First-principles data

At the HSE06 on r2SCAN geometries level, an O atom (bonded to 2 In and 1 Zn; 2.88 Å from the defect) at interstitial H (charge -1; as a hydroxyl; nearest metals Zn at 2.7 Å, In at 2.7 Å, Ga at 3.0 Å, Ga at 3.1 Å and In at 3.2 Å) in InGaZnO4 in a low-density amorphous state at 5.24 g/cm³ (remark: such values missed their lab check; a learned potential made the glass; metals trap two of the electrons, and in HSE06 such forms are almost never as stable as charge +1; includes a lasting rearrangement of the glass) shows a quadrupole coupling C_Q of ¹⁷O of 5.85 MHz.
At the r2SCAN level, a Ga atom (bonded to 4 O at 1.82 to 1.94 Å) in amorphous multicomponent oxide with In, Ga and Zn cations in a mole ratio of 1:2:1 (pristine structure from quench run 4) (remark: such values missed their lab check; a learned potential made the glass) shows a quadrupole coupling C_Q of ⁷¹Ga of 17.7 MHz and a field-gradient asymmetry η of 0.37.